DFT results

According to r2SCAN, a (110)-oriented surface of calcium metagermanate perovskite (space group Pnma, No. 62) has a surface energy γ of 1.2 J/m2.
At the r2SCAN+rVV10 level, the (0001) surface of LiSbTe2 (space group R-3m) shows a surface energy γ of 0.3 J/m2.
According to r2SCAN, a neutral O vacancy (V_O) in delafossite YCuO2 (space group R-3m, No. 166) (at the O-rich extreme) has an E_f of 5.6 eV.
At the r2SCAN level, a (110)-oriented surface of AcAg (space group Pm-3m, No. 221) shows a work function Φ of 2.9 eV.